| formula | case | functional | remark | result |
|---|---|---|---|---|
| one F atom replacing one O atom in amorphous In-Ga-Zn oxide (In:Ga:Zn atomic ratio 2:1:1) | at an O site originally bonded to Zn at 1.98 Å, In at 2.07 Å, In at 2.15 Å, In at 2.28 Å, Fermi level at the conduction band minimum, against ½F2 and ½O2 | HSE06 (relaxed in HSE06) | a learned potential made the glass; not checked against measurements; one site in one model | E_f (q = +1) -1.22 eV; E_f (q = -1) -0.28 eV |
| (N2)_i in a-GaZnO (Ga:Zn = 1:5) | at a site beside a void where it rests at charge 0 as an N2 molecule, with N bonded to no metal, and N bonded to Zn at 2.37 Å, Fermi level at the conduction band minimum, against N2 gas | HSE | a learned potential made the glass; not checked against measurements; without dispersion; one site in one model | E_f (q = 0) 1.72 eV |